Computed values

With DFT (LDA), we obtain for CuIn2Al3O8 (Cm) (-1% biaxial strain in the (001) plane) a length of lattice vector a of 16.59 angstrom, a lattice constant b of 3.186 angstrom, a c of 5.671 angstrom, a theoretical density of 5.590 g/cm^3, a mean nearest-neighbour distance of 1.867 angstrom and a shortest bond length from O to its first coordination sphere of 1.764 angstrom.

With DFT-PBEsol, we obtain for monoclinic InGa₅P₃As₃ (#6) a length of lattice vector a of 6.883 angstrom, a lattice constant b of 3.975 angstrom, a c of 9.738 angstrom, a theoretical density of 4.868 g/cm^3, a mean nearest-neighbour distance of 2.391 angstrom and an angle between the a and c axes of the conventional cell of 90.07 deg.

Calculations on hexagonal ordered InSe₀.₅S₀.₅ (#187) (at 1 GPa) with PBE+D3(BJ) yield a length of lattice vector a of 3.938 angstrom, a c of 16.04 angstrom, a theoretical density of 5.252 g/cm^3, a mean nearest-neighbour distance of 2.589 angstrom, a shortest bond length from Se to its first coordination sphere of 2.633 angstrom and a longest Se bond length in the first coordination shell of 2.633 angstrom.

With DFT-PBEsol, we obtain for monoclinic ZrSi₅C₃Ge₃ (#6) (at 8 GPa) a length of lattice vector a of 7.395 angstrom, a lattice constant b of 2.952 angstrom, a c of 8.163 angstrom, a theoretical density of 4.675 g/cm^3, a mean nearest-neighbour distance of 2.020 angstrom and a shortest bond length from Ge to its first coordination sphere of 2.342 angstrom.

Calculations on monoclinic NbReSi₄ (#12) (under biaxial strain of +2.4% in the (001) plane) with DFT-PBE yield a length of lattice vector a of 8.765 angstrom, a lattice constant b of 3.307 angstrom, a c of 6.458 angstrom, a theoretical density of 7.542 g/cm^3, a mean nearest-neighbour distance of 2.648 angstrom and a shortest bond length from Nb to its first coordination sphere of 2.653 angstrom.

Calculations on BaAu4Bi2 (R-3m) (+2% biaxial strain in the (0001) plane) with DFT-PBE yield a length of lattice vector a of 5.029 angstrom, a c of 27.43 angstrom, a theoretical density of 11.14 g/cm^3, a mean nearest-neighbour distance of 3.004 angstrom, a shortest bond length from Bi to its first coordination sphere of 2.881 angstrom and a longest Bi bond length in the first coordination shell of 3.022 angstrom.

With DFT (LDA), we obtain for tetragonal La₂GaScO₆ (#123) a length of lattice vector a of 3.933 angstrom, a c of 7.748 angstrom, a theoretical density of 6.768 g/cm^3, a mean nearest-neighbour distance of 2.089 angstrom, a shortest bond length from O to its first coordination sphere of 1.867 angstrom and a longest O bond length in the first coordination shell of 2.007 angstrom.

When unstrained HfO2 (phase not stated) is measured, the density is 10.2 g/cm³. Calculations on t-HfO₂ (under biaxial strain of +0.8% in the (001) plane) with DFT-PBEsol yield a length of lattice vector a of 3.581 angstrom, a c of 5.115 angstrom, a theoretical density of 10.66 g/cm^3, a mean nearest-neighbour distance of 2.065 angstrom, a shortest bond length from Hf to its first coordination sphere of 2.065 angstrom and a longest Hf bond length in the first coordination shell of 2.065 angstrom.

With DFT-PBEsol, we obtain for trigonal B₃N₂P (#156) a length of lattice vector a of 2.763 angstrom, a c of 6.936 angstrom, a theoretical density of 3.310 g/cm^3 and a mean nearest-neighbour distance of 1.620 angstrom.

Calculations on trigonal LuF₃ (#164) (at 12 GPa) with DFT-PBEsol (remark: doubtful) yield a length of lattice vector a of 3.664 angstrom, a c of 4.108 angstrom, a mean nearest-neighbour distance of 2.120 angstrom, a shortest bond length from Lu to its first coordination sphere of 2.054 angstrom and a longest Lu bond length in the first coordination shell of 2.187 angstrom.

With DFT-PBE, we obtain for orthorhombic HfPtTi (#62) (at 10 GPa) a length of lattice vector a of 6.360 angstrom, a lattice constant b of 4.302 angstrom, a c of 7.703 angstrom, a theoretical density of 13.28 g/cm^3, a mean nearest-neighbour distance of 2.600 angstrom and a mean Pt-site bond distance (CN = 9) of 2.763 angstrom.

Calculations on tetragonal Cr₆Co₁₆Si₇ (#139) with DFT-PBE yield a length of lattice vector a of 7.780 angstrom and a c of 10.99 angstrom.